Simulation summary

According to PBEsol, potassium tantalum oxide (KTaO$_{3}$) (R$\bar{3}$, rhombohedral) has an energy relative to the Pm$\bar{3}$m phase of 42.29 meV per atom.
At the rigid-ion Morse (force field) level, Mg$_{3}$ZnO$_{4}$ (R$\bar{3}$m, rhombohedral) shows an energy relative to the Pm$\bar{3}$m phase of -1.58 meV per atom.
At the RPA@r2SCAN level, RhPt$_{3}$ (P4/mmm, tetragonal) shows an energy relative to the Pm$\bar{3}$m phase of 5.97 meV per atom.